Calculated properties

Cl-terminated Si(100)-(2×1), one Cl per dimer atom, etch step Cl(g) → Cl (on its neighbour Si), with the surface's Ge-Si (the named bond) parted (the first reaction of Cl• near the Ge-Si dimer bond of (*Si)2(*SiCl)GeCl; Ge in place of the reacting Si atom), periodic surface cell, 1.18 nm² in area / r2SCAN+rVV10 (remark: the path was followed in a higher electronic state; without the halogen atom's spin-orbit coupling) / ΔZPE of reaction (separated reactants → product): 0.03 eV
clean Mo(110), reaction MoO2Cl2 → MoO2Cl* + Cl* (dissociative adsorption), slab model with a 1.12 nm² lateral cell / r2SCAN+rVV10 (remark: other bonds change too) / ΔZPE of reaction (separated reactants → product): -0.01 eV
amorphous phase of LaAlO3, reaction La-O + H2O → La-OH + H-O of one molecule with one La-O bond, single typical site, bond length 2.5 Å, first shell of target La: 8 O, of leaving O: 1 Al and 3 La, angles to the bond at O: 92°, 98°, 104° / r2SCAN+rVV10 (remark: a learned potential made the glass; other bonds change too; the attacked bond doesn't fully break) / ZPE correction to ΔE_rxn (relative to the separated gas molecule and glass): 0.09 eV
clean Si(001)-2×1 at an in-plane strain of +1.5%, reaction Al (adatom) + Si (top layer) → Al (top layer) + Si (adatom) (an adatom's exchange into the top layer), slab model with a 2.44 nm² lateral cell / r2SCAN+rVV10 (remark: a bare dimer is flat rather than buckled in some state; on this stretched face a flat dimer may be lower) / zero-point energy correction to the reaction energy: 0.01 eV
α-cristobalite SiO2(101) with 4.9 single Si-OH groups per nm², reaction O-Sn(NMe2)3* → O-Sn(NMe2)(NMeCH2)* + HNMe2 (hydrogen transfer between ligands; following O-H* + Sn(NMe2)4 → O-Sn(NMe2)3* + HNMe2; the grafted Sn is bonded to one O of the surface), slab model with a 1.63 nm² lateral cell / r2SCAN+rVV10 (remark: other bonds change too) / zero-point vibrational contribution to the energy of reaction to the separated products: 0.02 eV
clean Si(001)-2×1 at an in-plane strain of −3.0%, reaction Pb (adatom) + Si (top layer) → Pb (top layer) + Si (adatom) (an adatom's exchange into the top layer), slab model with a 2.22 nm² lateral cell / r2SCAN+rVV10 / zero-point energy correction to the reaction energy: -0.01 eV
(001)-(2×1) surface of Si, clean away from the reaction site, reaction Br* + H* → HBr(g) (recombinative desorption) at the two atoms of one dimer (Ge-Br and Ge-H), slab model with a 2.36 nm² lateral cell / r2SCAN+rVV10 / zero-point vibrational contribution to the energy of reaction to the separated products: -0.07 eV
H-covered (0001) surface of AlN, reaction GaCH3(g) + H* → GaH(CH3)* (insertion in a surface bond) at a surface Al atom, 3/4 ML H, 1.00 nm² supercell / r2SCAN+rVV10 (remark: other bonds change too) / ΔZPE of reaction (separated reactants → product): 0.09 eV
clean ZrN(100) surface, etch step NF3(g) → 3 F (each on 1 Zr) + N (on 1 N and 2 Zr) (NF3 breaking its N-F bond), periodic surface cell, 1.36 nm² in area / r2SCAN+rVV10 / ΔZPE of reaction (separated reactants → product): -0.01 eV
amorphous Si3N4 with 4.3 NH2 and 4.3 NH per nm², etch step (*N)2(*NH)Si(NH2) + HF(g) + HF(g) → (*N)(*NH)SiF(NH2) + *NH + HF(g) (HF breaking the Si-N back bond (to *N), with a second HF as the proton's relay), at the Si that starts bonded to N at 1.71, N at 1.71, N at 1.81 and N at 1.85 Å, whose 1.81 Å bond breaks, 1.16 nm² cell / r2SCAN+rVV10 (remark: its edge-sharing tetrahedra may be unusually reactive; one patch of a glass that a learned potential made; one site of one small amorphous model; the surface is metastable, as it has a lower form) / zero-point contribution to ΔE_rxn from separated reactants to separated products: 0.17 eV
Ge(100)-(2×1):H with one H per dimer atom, etch step (*Ge)2(*GeH)GeH + CF3(g) → (*Ge)2(*GeH)Ge• + CHF3(g) (CF3• taking H), simulation box with 1.28 nm² in-plane area / r2SCAN+rVV10 / zero-point contribution to ΔE_rxn from separated reactants to separated products: 0.15 eV
α-AlF3(01-12) at its fivefold site, ligand transfer F* + SiCl2(CH3)2 → Cl* + SiFCl(CH3)2, which hands Cl to a top Al atom (originally bonded to 5 F), 1.92 nm² cell / r2SCAN+rVV10 (remark: the ligand ends on another atom) / zero-point vibrational energy correction to the overall reaction energy, separated reactants to separated products: 0.00 eV
clean NiAl(110) surface, etch step XeF2(g) → F (on 1 Al) + XeF (on 1 Ni) (XeF2 breaking its Xe-F bond), periodic surface cell, 0.92 nm² in area / r2SCAN+rVV10 / ΔZPE of reaction (separated reactants → product): -0.01 eV
amorphous La2Si2O7, reaction La-O + H2O → La-OH + H-O of one molecule with one La-O bond, at one 2.16 Å bond picked for a low transition state, with the attacked La bonded to 6 O, and the leaving O to 3 La at angles of 127° and 138° to the bond / r2SCAN+rVV10 (remark: a learned potential made the glass; other bonds change too; the attacked bond doesn't fully break) / ZPE correction to ΔE_rxn (relative to the separated gas molecule and glass): 0.09 eV
Nb(110) with its terrace covered by 4.9 Cl per nm², etch step *NbCl3 + *Cl → NbCl4(g) (the Nb is an adatom, and takes Cl from the terrace), periodic surface cell, 1.23 nm² in area / r2SCAN+rVV10 (remark: the open-shell product is less sure) / ΔZPE for the step to the separated products: -0.03 eV
Ru(0001) with an ordered (2×2) adlayer of hcp-site O at θ = 1/4, reaction SiH3(NiPr2) → SiH3* + NiPr2* (dissociative adsorption), slab model with a 1.01 nm² lateral cell / r2SCAN+rVV10 (remark: other bonds change too) / ΔZPE of reaction (separated reactants → product): -0.12 eV
bare (10-10) face of hexagonal wurtzite ZnO, ligand transfer O* + TiF4 → O-TiF3* + F*, which hands F to a top Zn atom (originally bonded to 3 O), periodic surface cell, 1.34 nm² in area / r2SCAN+rVV10 (remark: the ligand ends on another atom) / ΔZPE of reaction (separated reactants → product): 0.04 eV
clean Ag(111), etch step Cl2(g) → 2 Cl (each on 3 Ag) (Cl2 breaking its Cl-Cl bond), periodic surface cell, 1.15 nm² in area / r2SCAN+rVV10 / ΔZPE of reaction (separated reactants → product): 0.01 eV
clean RuAl(110) surface, etch step ClF3(g) → Cl (on 1 Al and 2 Ru) + F (on 1 Al and 2 Ru) + F (on 1 Ru) + F (on 2 Al) (ClF3 breaking its Cl-F bond), periodic surface cell, 1.00 nm² in area / r2SCAN+rVV10 (remark: r2SCAN+rVV10's magnetism here may be an artefact) / ΔZPE of reaction (separated reactants → product): -0.02 eV
amorphous SiBCN with 8% H (modelled as Si28B24N54C8H10), reaction Si-N + H2O → Si-OH + H-N of one molecule with one Si-N bond, at one 1.81 Å bond picked for a low product, with the attacked Si bonded to 4 N, and the leaving N to 2 B and 1 Si at angles of 98° and 110° to the bond / r2SCAN+rVV10 (remark: the glass is a bond-switching model; this glass's gap and easiest reactions may be those of defects; the molecule splits at another bond first) / ZPE correction to ΔE_rxn (relative to the separated gas molecule and glass): 0.14 eV
hydroxylated monoclinic-phase HfO2 (-111), OH site density 2.3 per nm² terminal plus 2.3 per nm² bridging, reaction O-H* + SiCl4 → O-SiCl3* + HCl (first ligand exchange), slab model with a 1.31 nm² lateral cell / r2SCAN+rVV10 / zero-point vibrational energy (ZPVE) correction to the reaction energy between separated reactants and separated products: -0.09 eV
otherwise H-saturated 4H-SiC(11-20), reaction H(g) + SiH3* → SiH2* + H2(g) (abstraction by a radical) at a surface Si atom, neighbouring C site occupied by H, cell area 1.07 nm² / r2SCAN+rVV10 / zero-point vibrational energy (ZPVE) correction to the reaction energy between separated reactants and separated products: 0.02 eV
Rh(111) with its terrace covered by 1.0 Br per nm², etch step *RhBr + *Br → RhBr2(g) (the Rh is an adatom, and takes Br from the terrace), periodic surface cell, 0.99 nm² in area / r2SCAN+rVV10 (remark: r2SCAN+rVV10's magnetism here may be an artefact; the open-shell product is less sure) / ΔZPE for the step to the separated products: -0.03 eV
clean Cu(110), etch step Cl2(g) → 2 Cl (each on 2 Cu) (Cl2 breaking its Cl-Cl bond), periodic surface cell, 1.08 nm² in area / r2SCAN+rVV10 / ΔZPE of reaction (separated reactants → product): 0.02 eV